First-principles data

unsupported 6-cation-layer ZrO2 (010) slab cleaved from the centrosymmetric orthorhombic Pbcn phase, indexed on a 5.0 × 5.6 × 5.2 Å cell, bare
functional: r2SCAN+rVV10
remark: not checked against measurements; the Pbcn crystal isn't quite a minimum; it may have no barrier to the lower form; only metastable
surface stress along the 5.03 Å cell edge (tensile positive): -0.07 N/m
τ⊥ (surface stress normal to the 5.03 Å cell edge, tension positive): -5.73 N/m
abs. shear surface stress (along the 5.03 Å cell axis): 0.01 N/m